First-principles data

non-crystalline Ga-Zn oxide of metal composition Ga:Zn = 1:2, O atom (bonded to 1 Ga and 2 Zn; 2.62 Å from the defect) at an O vacancy with one H 3.8 Å away (charge -1; as H on metal; the missing O was bonded to 2 Ga and 1 Zn; the metals nearest to the vacant site are Zn at 1.7 Å, Ga at 1.8 Å, Zn at 2.1 Å, Zn at 2.4 Å and Zn at 2.8 Å) by r²SCAN (remark: such values missed their lab check; a learned potential made the glass; metals trap two of the electrons, and in HSE06 such forms are almost never as stable as charge +1) -> C_Q (e²qQ/h) of ¹⁷O 4.05 MHz, ηQ 0.68
reaction Zr(CH3O)(MeCp)2(CH3)* → Zr(cyclo[C(CH2)CHCHCHCH])(CH3O)(MeCp)(CH3)* + H* on Al-terminated D023-ZrAl3(110) by rev-vdW-DF2 (remark: this method puts whole depositions too far uphill) -> reaction energy with each species adsorbed separately -0.02 eV
GaN (0001) slab carrying 0.75 Cl per top Ga, reaction Ga* + Cl* + Htfac(g) → Ga(tfac)* + HCl(g) (tfac = trifluoroacetylacetonate) at a top Ga atom (originally bonded to 3 N and 2 Cl), 1.05 nm² cell by rev-vdW-DF2//r2SCAN+rVV10 (remark: not checked against measurements; the polar slab has an unscreened field) -> ligand-uptake reaction energy 0.36 eV
amorphous 2:1:2 indium-gallium-zinc oxide, In atom (bonded to 5 O; 2.57 Å from the defect) at interstitial H (charge -1; as a hydroxyl; nearest metals In at 2.6 Å, Zn at 2.6 Å, Zn at 2.6 Å, In at 2.7 Å and In at 2.8 Å) by HSE06 on r2SCAN geometries (remark: such values missed their lab check, which had only other elements; a learned potential made the glass; it may ionize in a larger cell; metals trap two of the electrons, and in HSE06 such forms are almost never as stable as charge +1) -> ¹¹⁵In NQCC (C_Q) 53 MHz